Calculated properties

Crystal, Symmetry, Method, Hydrogenic donor binding energy [meV], Effective donor Bohr radius a_D [Å], Total (electronic + ionic) dielectric constant ε_0 for screening of a point charge
stannite Cu2ZnSiTe4, I-42m, r²SCAN+rVV10, 18.7, 30.3, 12.7
triclinic Ag4Hg3Sn2Se9, "P1, triclinic", r2SCAN, 5.0, 80.9, 17.9
tetragonal AgGaS2, -, r2SCAN, 32.0, 24.9, 9.0
half-Heusler ScPtSb, -, r2SCAN, 51.5, 7.3, 18.7
AgGaTeSe, I212121, r²SCAN+rVV10, 9.4, 67.2, 11.4
monoclinic SrYAgS3, "C2/m, monoclinic", r2SCAN, 32.5, 13.5, 16.5
MgZnS2, I-42d, r2SCAN, 69.4, 14.1, 7.3
cubic In4GeSe4, "Pa-3, cubic", r²SCAN+rVV10, 9.3, 57.6, 13.4
NaMgAs, P4/nmm, r²SCAN+rVV10, 12.1, 40.5, 14.7
monoclinic Bi2In3S7, "C2/m, monoclinic", r²SCAN+rVV10, 8.3, 27.1, 33.0
monoclinic AgCd2GaSe2S2, "Cm, monoclinic", r²SCAN+rVV10, 17.6, 37.7, 10.8
monoclinic Zn3SeS2, "Cc, monoclinic", r2SCAN, 31.6, 25.5, 8.9
Zn2SeS, I-42d, r2SCAN, 28.4, 28.0, 9.0
monoclinic In2Si2O7, "C2/m, monoclinic", r2SCAN, 94.7, 9.0, 8.6
monoclinic Ba2GeP2, "P21/c, monoclinic", r2SCAN, 30.5, 13.7, 17.0
monoclinic HfS3, "P21/m, monoclinic", r²SCAN+rVV10, 208.1, 3.6, 9.4
orthorhombic Sc2Se2S, "Fddd, orthorhombic", r²SCAN+rVV10, 19.5, 17.5, 20.4
tetragonal MgIn2SnN4, "I-4, tetragonal", r2SCAN, 9.8, 62.9, 11.6
wurtzite ZnS, P63mc, r2SCAN, 41.7, 20.5, 8.4
KNa2BN2, I4/mmm, r2SCAN, 129.8, 7.0, 8.6
tetragonal In2TeS4, "I4/m, tetragonal", r²SCAN+rVV10, 18.3, 24.4, 16.1
orthorhombic Ca2InPN4, "Pmn21, orthorhombic", r2SCAN, 38.8, 16.6, 11.1
ZnBeSi2N4, I-4, r2SCAN, 87.0, 9.2, 9.0
Li2CaSiSe4, I-42m, r²SCAN+rVV10, 49.7, 12.3, 11.9
ZrSnO4, P2/c, r2SCAN, 58.2, 6.7, 18.1
rhombohedral ordered MgSe0.5S0.5, "R-3m, rhombohedral", r²SCAN+rVV10, 23.8, 19.5, 15.3
tetragonal ordered Mg0.5Hg0.5Te, "P-4m2, tetragonal", r²SCAN+rVV10, 8.5, 63.3, 13.4
wurtzite-stannite Cu2CdGeS4, Pmn21, r2SCAN, 20.1, 34.7, 10.3
chalcopyrite LiInTe2, -, r²SCAN+rVV10, 43.1, 18.6, 9.1
Hg2Cd2ZnTe5, C2, r²SCAN+rVV10, 3.3, 150.2, 14.6
orthorhombic Ba3AlSb3, "Cmce, orthorhombic", r²SCAN+rVV10, 29.4, 14.0, 17.6
LiZn2GaS4, I-42m, r²SCAN+rVV10, 60.8, 15.1, 7.8